Calculated properties

r2SCAN predicts that a Zn atom (bonded to 5 O; to 4 O without the defect; 2.47 Å from the defect) at interstitial H (charge -1; as a hydroxyl; nearest metals Zn at 2.2 Å, Zn at 2.3 Å, Zn at 2.4 Å, Zn at 2.4 Å and Zn at 2.5 Å) in amorphous In-Zn oxide (In:Zn = 1:5) (remark: such values missed their lab check; a learned potential made the glass; metals trap two of the electrons, and in HSE06 such forms are almost never as stable as charge +1; includes a lasting rearrangement of the glass) has a quadrupole coupling C_Q of ⁶⁷Zn of 18.1 MHz and a field-gradient asymmetry η of 0.75.
HSE06 predicts that the H–P complex (Hᵢ–P_{C}) in 4H-silicon carbide (P6₃mc, #186) (quasi-cubic (k) C site, total magnetic moment 1 μB for q = +1 and 0 μB for q = 0, metastable configuration for q = +1) (remark: one charge is never the lowest (negative U)) has a mass-weighted displacement ΔQ between the charge states (+1/0) of 0.96 amu^½ Å and a largest displacement of an atom between the charge states (+1/0) of 0.19 Å.
r2SCAN gives a Ga atom (bonded to 4 O; 3.66 Å from the defect) at an O vacancy (charge +2; the missing O was bonded to 3 Ga; nearest metals Ga at 2.2 Å, Ga at 2.5 Å, Ga at 2.5 Å, Ga at 3.0 Å and Ga at 3.6 Å) in a-Ga₂O₃ (remark: not checked against measurements; a learned potential made the glass; without the cell's charged background, about 0.2 eV higher per unit of positive charge; with the core hole its sign may differ) an initial-state Ga 1s binding-energy shift (relative to its element's mean in the defect-free film) of 0.27 eV and an initial-state Ga 1s binding-energy shift (relative to the same atom without the defect) of -0.04 eV.
HSE06 predicts that Ti-site Mn in PZT 50/50 (R3m, #160) (remark: this charge state isn't settled) has a distance from the Mn atom to its nearest neighbour, O (charge -2) of 2.08 Å, a displacement of the Mn atom from the lattice site (charge -2) of 0.04 Å, a distance from the Mn atom to its nearest neighbour, O (charge -3) of 2.09 Å and a displacement of the Mn atom from the lattice site (charge -3) of 0.02 Å.
DD-PBE0 on HSE06 geometries predicts that the Y–Al complex (Y_{Ge}–Al_{Ge}) in α-quartz germanium dioxide (P3₁21, #152) (charge -1, spin 1/2, about C1 symmetry, nucleus: Y with 4 O at 2.07 to 2.22 Å, part of the defect, 2.22 Å from the atom with the most spin) has a net spin on the atom (in its Voronoi cell) of -0.002 electrons.
B2GP-PLYP-D3(BJ)//ωB97X-D3(BJ) predicts that the gas-phase dissociative ionization e⁻ + MoO2H(iPr-amd) → MoO2(iPr-amd)⁺ + H + 2 e⁻ (iPr-amd: N,N'-diisopropylacetamidinato) (remark: not checked against measurements) has a thermochemical threshold energy at 0 K of 9.31 eV.
LC-ωPBE-D3(BJ)/SMD//B3LYP-D4 predicts that Ge silicate Ge-O scission by H₂O₂(aq) (cluster model GeF₃-OSi(OH)₃, no O-O scission) (associative pathway, 3 additional explicit waters, etchant concentration 1 mol/L) (remark: this method missed its lab check) has a Gibbs energy of the reactant complex relative to the separated reactants (25 °C) of 20.1 kJ/mol, a Gibbs energy of the first intermediate relative to the separated reactants (adduct, 25 °C) of -19.3 kJ/mol, a Gibbs energy of the second transition state relative to the separated reactants (Ge-O forms, 25 °C) of -3.6 kJ/mol, a Gibbs energy of the second intermediate relative to the separated reactants (adduct, 25 °C) of -27.1 kJ/mol, a Gibbs energy of the third transition state relative to the separated reactants (2 H transfers, 25 °C) of -5.6 kJ/mol and a Gibbs energy of the third intermediate relative to the separated reactants (adduct, 25 °C) of -15.2 kJ/mol.
HSE06 on r2SCAN geometries predicts that an H atom (neighbours Zn at 1.76 Å (which has 4 O), Zn at 1.77 Å (4 O); nearest O at 2.50 and 2.52 Å) at interstitial H (charge -1; as H on metal; nearest metals Zn at 1.8 Å, Zn at 1.8 Å, Zn at 2.5 Å, Zn at 2.7 Å and In at 3.0 Å) in amorphous In-Ga-Zn-O (In:Ga:Zn = 1:1:2) (remark: such values missed their lab check, which had only other elements; a learned potential made the glass; usually not the lowest form at this charge) has a quadrupole coupling C_Q of ²H of -0.033 MHz and a field-gradient asymmetry η of 0.77.
r2SCAN gives the Sc–N complex (Sc_{Mg}–N_{O}) in rock salt magnesium oxide (charge 0, C4v symmetry, local vibrational mode: the only one, mainly a stretch of Sc-N) a share of the mode's kinetic energy (on the defect's N) of 0.68, a share of the mode's kinetic energy (on a Sc 2.00 Å from the defect's N) of 0.06 and an angle of the motion from a ⟨100⟩ direction (for the defect's N) of 0 degrees.
LDA predicts that monoclinic P21/c HfO₂ with 1.56% anion-site C doping and 1.56% of O sites vacant for charge compensation (relaxed lattice, Hf₃₂CO₆₂ simulation cell) (remark: not checked against measurements) has a mean optical permittivity of 5.10.
HSE06 on r2SCAN geometries gives cubic In₂O₃ (space group Ia-3) in which As replaces 3.12% of the In atoms (9.5×10²⁰ cm⁻³) (neutral dopant in a periodic supercell, site coordinated by 6 O, undoped r2SCAN lattice parameters, site symmetry 1, without SOC) (remark: not checked against measurements) a theoretical band gap of the undoped host of 2.587 eV.
PBEsol gives the band of the O-H stretch of OH bonded to two Hf (one mode per cell) at the reacting site before the step O-MoF5* + H2O → O-MoF4(OH)* + HF (earlier: MoF6 binds at O-H and loses F as HF) on hydroxylated monoclinic HfO2(-111), with 2.3 terminal OH and 2.3 bridging OH per nm² (1.3 nm² cell) (remark: not checked against measurements; other bonds also changed, which the equation doesn't show; rough, from few k-points) an infrared intensity (per cell, summed over both in-plane directions) of 4.1 km/mol.
optB88-vdW//rev-vdW-DF2 predicts that SiH₃CH₃ adsorbate on tetragonal MoSi₂(112) (Si termination) precovered with C₆H₆ at 1.8 nm⁻² (cell cross-section 1.65 nm^2) (remark: the same calculation in rev-vdW-DF2 missed its lab check on clean surfaces) has an adsorption energy (negative if bound) of -0.52 eV.
r2SCAN-D4/SMD//B3LYP-D4 gives cleavage of the Si–O bond of Si(CH₃)₂(OH)–OSi(OH)₃, a molecular model of a low-κ organosilicate dielectric, by HF together with HCl in water (3 additional explicit water molecules, 1 M preassociated etchant, associative pathway) (remark: this method missed its lab check) a Gibbs energy of the reactant complex relative to the separated reactants (25 °C) of -3.2 kJ/mol, a Gibbs energy of the first transition state relative to the separated reactants (Si-F forms and 2 H transfers, 25 °C) of 41.3 kJ/mol, a Gibbs energy of the intermediate relative to the separated reactants (adduct, 25 °C) of 41.2 kJ/mol, a Gibbs energy of the second transition state relative to the separated reactants (Si-O breaks and 2 H transfers, 25 °C) of 50.9 kJ/mol and a Gibbs energy of the product complex relative to the separated reactants (25 °C) of -11.3 kJ/mol.
a mean-field microkinetic model on RPBE//rev-vdW-DF2 (worse than guessing on published processes) predicts that thermal ALD of iridium from (ethylcyclopentadienyl)(1,5-cyclooctadiene)iridium and NH₃ on Ir(100) (doses: 10 Pa for 2 s then 100 Pa for 10 s, with 5 s purges, cod: 1,5-cyclooctadiene) (remark: this model missed its lab check; the model has no sink for the precursor's carbon, so any that stays limits growth; no growth of Ir; that may be false, as this functional puts deposition too far uphill) has a net Ir growth per cycle (100 °C) of 0.00 atoms/nm², a net Ir growth per cycle (200 °C) of 0.00 atoms/nm², a net Ir growth per cycle (300 °C) of 0.00 atoms/nm² and a net Ir growth per cycle (400 °C) of 0.00 atoms/nm².
PBEsol gives Pca2₁ ZrO₂ with Ba on 3.12% and Mo on 3.12% of the cation sites (stress-free, single Zr₃₀BaMoO₆₄ special quasirandom structure, collective polarization reversal through the nonpolar tetragonal intermediate) (remark: the same calculation in r2SCAN+rVV10 missed its lab check; real films switch at far lower fields) an intrinsic coercive field from the path's steepest slope (forward) of 7.6 MV/cm and an intrinsic coercive field from the path's steepest slope (backward) of 6.9 MV/cm.
binary-encounter-Bethe (BEB) theory on G0W0 levels//ωB97X-D3(BJ) predicts that gaseous InCl2(OMe) (name: dichloro(methoxo)indium) (remark: not checked against measurements) has a total electron-impact ionization cross section at 12 eV of 0.176 Å², a total electron-impact ionization cross section at 15 eV of 1.95 Å², a total electron-impact ionization cross section at 20 eV of 5.40 Å², a total electron-impact ionization cross section at 30 eV of 10.1 Å², a total electron-impact ionization cross section at 50 eV of 14.2 Å² and a total electron-impact ionization cross section at 70 eV of 15.2 Å².
RPBE//rev-vdW-DF2 gives MoO₂Cl₂ adsorbed on C₂H₅-precovered Mo(110) with 3.6 C₂H₅ per nm² (cell cross-section 1.12 nm^2) (remark: the same calculation in rev-vdW-DF2 missed its lab check on clean surfaces; the layer rearranges into a higher form than its reference, and a lower one may exist; it may split as it lands) a change in adsorption energy from the clean surface (positive if weaker) of 0.54 eV.
r2SCAN predicts that Pd on Ge's site in diamond-cubic Ge (Fd-3m) (net spin 0 μB at charge 0 and 1 μB at charge -1) (remark: the spin is unsure; other motions may carry the capture; the carrier changes its orbital on the way; such barriers missed their lab check, and real ones can be far lower) has a Marcus capture barrier (hole capture at charge -1) of 0.55 eV.
transition-state theory on RPBE with r2SCAN+rVV10's prefactor gives a single Co adatom on Cu(111) with Sb in a quarter of its top layer (remark: not checked against measurements; the added element's arrangement is assumed) a rate per path of hopping in the easiest direction (25 °C) of 6.3e+07 s⁻¹, a rate per path of hopping in the easiest direction (100 °C) of 5.2e+08 s⁻¹, a rate per path of hopping in the easiest direction (250 °C) of 5.8e+09 s⁻¹ and a rate per path of hopping in the easiest direction (400 °C) of 2.2e+10 s⁻¹.
r2SCAN gives polar orthorhombic (Pca21) HfO2 with Sc on 3.12% of the cation sites and P on 3.12% of the cation sites (stress-free, one quasi-random Hf30ScPO64 cell) (remark: not checked against measurements) a lattice constant a of 5.256 Å, a lattice constant b of 5.030 Å and a lattice constant c of 5.067 Å.
r2SCAN+rVV10 predicts that the etch step *Al + *NH2 + HF(g) → *Al-F + NH3(g) (HF turning NH2 into NH3; once the site has reacted with 1 HF) on AlN(10-10), with one F on each top Al and one H on each top N (0.93 nm² cell) (remark: the saddle covers only a later part of the step; so low a frequency is only rough) has a lower bound on the transition state's imaginary frequency of 85 cm-1.
LAK on r2SCAN geometries gives a Zn atom (neighbours O at 1.90, 1.97 and 1.98 Å; H at 1.72 Å; nearest metal Ga at 3.01 Å; 1.72 Å from the defect) at an O vacancy holding two H (charge 0; as two H on metals; the missing O was bonded to 1 In, 1 Ga and 1 Zn; nearest metals Ga at 1.7 Å, Zn at 2.0 Å, In at 2.6 Å, Zn at 3.0 Å and In at 3.6 Å) in low-density a-InGaZnO₄ (ρ = 5.24 g/cm³) (remark: such values missed their lab check; a learned potential made the glass; includes a lasting rearrangement of the glass) a quadrupole coupling C_Q of ⁶⁷Zn of -15.4 MHz and a field-gradient asymmetry η of 0.42.
r2SCAN gives the Mg–Be complex (Mg_{Ga}–Be_{Ga}) in hexagonal gallium nitride (net spin moment: 0 μB for charge 0, 1 μB for charge -1) (remark: one charge is never the lowest (negative U); the spin is unsure; one vibration describes it poorly; one charge would lose its carrier to a band; from an extrapolated curve; such barriers missed their lab check, and real ones can be far lower) a classical capture barrier from the configuration-coordinate curves (electron capture at charge 0) of 0.04 eV.
r2SCAN ΔSCF on r2SCAN+rVV10 geometries predicts that a Si atom (in F2Si; bonded to 2 F, and to 2 O of the surface) of the adsorbed product of the step O-H* + O-SiF3* → (O)2SiF2* + HF (earlier: SiF4 binds at O-H and loses F as HF) on amorphous SiO₂ with a surface OH density of 4.1 nm⁻² (surface concentration Γ = 0.69 nm⁻²) (remark: not checked against measurements; one small patch, and a learned potential made the glass; the surface is metastable, as it has a lower form; the product may have lower forms) has a core-level Si 2p3/2 binding-energy shift (relative to Si bonded to 4 F in gaseous SiF4) of -1.79 eV, an initial-state part of the Si 2p3/2 shift (relative to Si bonded to 4 F in gaseous SiF4) of -0.41 eV and a final-state (screening) part of the Si 2p3/2 shift (relative to Si bonded to 4 F in gaseous SiF4) of -1.38 eV.
r2SCAN gives H at an interstitial site in amorphous In-W-Zn oxide (In:W:Zn = 3:1:2 at. ratio) (simulation cell of 155 atoms, sample ID 2, Fermi level at the conduction band bottom, energies vs. ½H₂) (remark: a learned potential made the glass; not checked against measurements; includes a lasting rearrangement of the glass) a formation energy at the most stable site (charge -1, as a hydroxyl beside two trapped electrons) of -0.66 eV.
HISS predicts that hydrogen interstitial near the heterointerface of an amorphous Al₂O₃ film on amorphous Si₃N₄ (4.6 Å from interface 1 in a-Al₂O₃, bonded to 1 O for q = +1 and to 1 Al for q = -1) (remark: one site in one model; its depth differs with its charge; the same calculation in HSE06 missed its lab check) has a transition level above valence band of amorphous Si3N4 (+1/-1) of 1.72 eV.
rev-vdW-DF2 predicts that NH₂NH on the Ru(101̄5) surface at a 2,3-dimethyl-1,3-butadiene precoverage of 1.2 molecules nm⁻² (1.69 nm² cell, dmbd: 2,3-dimethylbutadiene) has a net Bader charge on the adsorbate of -0.30 e, a work function change on adsorption of -0.41 eV and a highest harmonic wavenumber of the adsorbate of 3356 cm-1.
LDA predicts that polar Pca2₁ Hf₀.₅Zr₀.₅O₂ with cation-site Y and anion-site H fractions of 6.25% and 3.12% respectively (stress-free, Hf₁₅Zr₁₅Y₂O₆₂H₂ SQS supercell, one configuration) has a mean static permittivity (at fixed strain) of 22.6, a static permittivity along the long axis a (at fixed strain) of 19.7, a static permittivity along b (at fixed strain) of 24.2 and a static permittivity along the polar axis c (at fixed strain) of 23.9.
r2SCAN predicts that an In atom (bonded to 5 O at 2.03 to 2.30 Å) in amorphous In-Ga-Zn oxide (In:Ga:Zn = 10:1:1) (defect-free, quenched sample 7) (remark: such values missed their lab check, which had only other elements; a learned potential made the glass) has a quadrupole coupling C_Q of ¹¹⁵In of 294 MHz and a field-gradient asymmetry η of 0.28.
r2SCAN+rVV10 predicts that one Ne atom in TiSi₂O₆ (amorphous) (at one cell's bottleneck, in a ring of 3 Ti, 3 Si and 6 O atoms, centred 2.17 Å from the nearest atom of the undisturbed glass, closest contact Ne to O 2.45 Å, at the transition state) (remark: a learned potential made the glass) has a Bader charge of Ne of -0.04 e, a largest displacement of an atom of the glass of 0.32 Å and a strain energy of the glass of 0.18 eV.
G0W0@ωB97X-D3(BJ)//ωB97X-D3(BJ) gives gaseous CCl4 (name: carbon tetrachloride) a binding energy of occupied level 1 (counted from the highest, with levels of like energy grouped) of 11.7 eV, a binding energy of occupied level 2 (counted from the highest, with levels of like energy grouped) of 12.6 eV, a binding energy of occupied level 3 (counted from the highest, with levels of like energy grouped) of 13.5 eV and a binding energy of occupied level 4 (counted from the highest, with levels of like energy grouped) of 16.8 eV.